Computed values

Task: estimate the DFT (PBEsol) result for ordered Mg0.25Cd0.75O (space group P-43m, cubic) (-0.75% uniaxial deformation along [110]).
Answer: lowest optical phonon at the zone centre (negative if imaginary) 75.55 cm⁻¹

Q: What does DFT (PBEsol) give for MgPd5 (space group Cmmm, orthorhombic) ((001) in-plane biaxial strain of -1.2%)?
A: The lowest optical phonon at the zone centre (negative if imaginary) is 123.7 cm⁻¹.

Q: What does r2SCAN meta-GGA give for ordered Hf0.75Ti0.25S2 (space group C2/m, monoclinic)?
A: The lowest optical phonon at the zone centre (negative if imaginary) is 47.86 cm⁻¹.

Q: What does DFT (PBEsol) give for Al2CuTi (space group P4mm, tetragonal)?
A: The lowest optical phonon at the zone centre (negative if imaginary) is 151.8 cm⁻¹.

Task: estimate the DFT (PBEsol) result for Cu4S4Zr (space group I-42m, tetragonal).
Answer: lowest optical phonon at the zone centre (negative if imaginary) 65.19 cm⁻¹, mean electronic relative permittivity 9.234, long-wavelength refractive index (mean over directions) 3.039 and birefringence (extraordinary less ordinary index) -0.039

Task: estimate the DFT (PBEsol) result for In2SY2 (space group R-3m, rhombohedral).
Answer: lowest optical phonon at the zone centre (negative if imaginary) 45.15 cm⁻¹

Task: estimate the rVV10 result for Zr3S2SeTe3 (space group Cm) (at 6 GPa).
Answer: lowest optical phonon at the zone centre (negative if imaginary) 41.71 cm⁻¹

Task: estimate the HSE06 hybrid DFT result for Al5Bi2P3 (space group R3m, rhombohedral).
Answer: lowest optical phonon at the zone centre (negative if imaginary) 30.06 cm⁻¹

Q: What does r2SCAN meta-GGA give for Cs2Li3At5 (space group C2/m) (+3.6% biaxial strain in the (100) plane)?
A: The lowest optical phonon at the zone centre (negative if imaginary) is -46.85 cm⁻¹.

Q: What does DFT (PBEsol) give for Se2Sr (space group C2/m, monoclinic)?
A: The lowest optical phonon at the zone centre (negative if imaginary) is 52.06 cm⁻¹.

Q: What does HSE06 hybrid DFT give for InS2Y (space group R-3m, rhombohedral) (lattice fixed to that of ScInS2)?
A: The lowest optical phonon at the zone centre (negative if imaginary) is 57.83 cm⁻¹.

Task: estimate the r2SCAN meta-GGA result for B2 NiMn (space group Pm-3m) (+3% uniaxial strain along [111]).
Answer: lowest optical phonon at the zone centre (negative if imaginary) 233.2 cm⁻¹